Calculated properties

Ga$_{2}$Ba$_{6}$O in P2$_{1}$/c / r2SCAN, with independent particles / film's extinction coefficient k at 193 nm 1.03 / film's refractive index n at 193 nm 0.88
YAlTe2Cl2 in P2/c / r2SCAN with the gap of HSE06, with independent particles / film's extinction coefficient k at 193 nm 1.76 / film's refractive index n at 193 nm 2.34
In$_{2}$RhRu in Fm$\bar{3}$m / r2SCAN+rVV10, with independent particles / film's extinction coefficient k at 193 nm 1.76 / film's refractive index n at 193 nm 2.53 / thickness for an optical density of 3 at 193 nm 58 nm
YGdRb$_{2}$S$_{4}$ in R$\bar{3}$m / r2SCAN with the gap of HSE06, with independent particles / film's extinction coefficient k at 193 nm 0.83 / film's refractive index n at 193 nm 2.48
spinel mercury thioindate / r2SCAN+rVV10 with the gap of HSE06, with independent particles / film's extinction coefficient k at 193 nm 1.67 / film's refractive index n at 193 nm 2.93
InN in F-43m / r2SCAN, with independent particles / film's extinction coefficient k at 193 nm 1.28 / film's refractive index n at 193 nm 2.05
Hg$_{2}$Mg$_{2}$Te$_{3}$I$_{2}$ in P$\bar{4}$m2 / r2SCAN+rVV10 with the gap of HSE06, with independent particles / film's extinction coefficient k at 193 nm 1.86 / film's refractive index n at 193 nm 2.35
dysprosium nickel borocarbide in I4/mmm / r2SCAN, with independent particles / film's extinction coefficient k at 193 nm 1.45 / film's refractive index n at 193 nm 1.78
InLi$_{2}$I$_{3}$ in Cmcm / r2SCAN with the gap of HSE06, with independent particles / film's extinction coefficient k at 193 nm 0.93 / film's refractive index n at 193 nm 1.46
ordered Ba$_{2}$In$_{0.125}$Ga$_{0.875}$NbO$_{6}$ in Fm$\bar{3}$m / r2SCAN with the gap of HSE06, with independent particles / film's extinction coefficient k at 193 nm 1.22 / film's refractive index n at 193 nm 2.24
Zn$_{3}$Ir$_{3}$TiHf$_{2}$ in Cmcm / r2SCAN, with independent particles / film's extinction coefficient k at 193 nm 2.26 / film's refractive index n at 193 nm 1.65 / thickness for an optical density of 3 at 193 nm 48 nm
Fe$_{2}$CoTe$_{3}$ in Imm2 / r2SCAN with the gap of HSE06, with independent particles / film's extinction coefficient k at 193 nm 1.19 / film's refractive index n at 193 nm 2.38
V$_{2}$Ti$_{2}$CrO$_{8}$ in P1 / r2SCAN+U with the gap of HSE06, with independent particles / film's extinction coefficient k at 193 nm 1.09 / film's refractive index n at 193 nm 2.41
Ga$_{3}$Ir$_{2}$Ru$_{2}$Hf in P$\bar{4}$m2 / r2SCAN+rVV10, with independent particles / film's extinction coefficient k at 193 nm 2.30 / film's refractive index n at 193 nm 2.35 / thickness for an optical density of 3 at 193 nm 45 nm
As2O2S in P21/c / r2SCAN+rVV10 with the gap of HSE06, with independent particles / film's extinction coefficient k at 193 nm 1.34 / film's refractive index n at 193 nm 2.16
NaCa3Gd4Ti3Ta4NbO28 in P1 / r2SCAN with the gap of HSE06, with independent particles / film's extinction coefficient k at 193 nm 0.71 / film's refractive index n at 193 nm 2.45
Sn$_{2}$GaMoNb$_{4}$ in I4/mcm / r2SCAN, with independent particles / film's extinction coefficient k at 193 nm 2.03 / film's refractive index n at 193 nm 1.99 / thickness for an optical density of 3 at 193 nm 52 nm
CuTaSi in P4/nmm / r2SCAN, with independent particles / film's extinction coefficient k at 193 nm 2.29 / film's refractive index n at 193 nm 2.02 / thickness for an optical density of 3 at 193 nm 46 nm
TaTi$_{2}$GaScSbO$_{12}$ in Cm / r2SCAN with the gap of HSE06, with independent particles / film's extinction coefficient k at 193 nm 0.90 / film's refractive index n at 193 nm 2.24
CsHTe in I4/m / r2SCAN+rVV10 with the gap of HSE06, with independent particles / film's extinction coefficient k at 193 nm 0.98 / film's refractive index n at 193 nm 1.74
Nb$_{2}$TiCaBa$_{4}$O$_{12}$ in P6$_{3}$mc / r2SCAN with the gap of HSE06, with independent particles / film's extinction coefficient k at 193 nm 0.90 / film's refractive index n at 193 nm 2.44
BiHf$_{2}$ in I4/mmm / r2SCAN, with independent particles / film's extinction coefficient k at 193 nm 2.59 / film's refractive index n at 193 nm 1.75 / thickness for an optical density of 3 at 193 nm 41 nm
ordered YAg$_{3}$OBr$_{3.5}$Cl$_{0.5}$ in P4mm / r2SCAN with the gap of HSE06, with independent particles / film's extinction coefficient k at 193 nm 1.12 / film's refractive index n at 193 nm 2.20
ordered Sr$_{2}$AlTa$_{0.25}$Nb$_{0.75}$O$_{6}$ in Pm$\bar{3}$m / r2SCAN with the gap of HSE06, with independent particles / film's extinction coefficient k at 193 nm 1.30 / film's refractive index n at 193 nm 2.11
Ba3CaRu2O9 in P63/mmc / r2SCAN with the gap of HSE06, with independent particles / film's extinction coefficient k at 193 nm 0.46 / film's refractive index n at 193 nm 2.48
Zr$_{2}$Ba$_{2}$RbN$_{4}$F in I4/mmm / r2SCAN with the gap of HSE06, with independent particles / film's extinction coefficient k at 193 nm 1.01 / film's refractive index n at 193 nm 2.22
AlY$_{2}$TeSeBr$_{3}$Cl$_{2}$ in P$\bar{1}$ / r2SCAN with the gap of HSE06, with independent particles / film's extinction coefficient k at 193 nm 1.25 / film's refractive index n at 193 nm 2.19
B20 CoGe in P213 / r2SCAN, with independent particles / film's extinction coefficient k at 193 nm 3.11 / film's refractive index n at 193 nm 2.10 / thickness for an optical density of 3 at 193 nm 33 nm
Ni3B in Pnma / r2SCAN, with independent particles / film's extinction coefficient k at 193 nm 1.91 / film's refractive index n at 193 nm 1.69
Pt$_{2}$Co$_{5}$ in C2/m / r2SCAN, with independent particles / film's extinction coefficient k at 193 nm 1.76 / film's refractive index n at 193 nm 1.20 / thickness for an optical density of 3 at 193 nm 63 nm
TaLuSr$_{2}$S$_{6}$ in P2$_{1}$/c / r2SCAN with the gap of HSE06, with independent particles / film's extinction coefficient k at 193 nm 1.36 / film's refractive index n at 193 nm 2.36
Ca2Al3 in Fdd2 / r2SCAN, with independent particles / film's extinction coefficient k at 193 nm 1.84 / film's refractive index n at 193 nm 0.81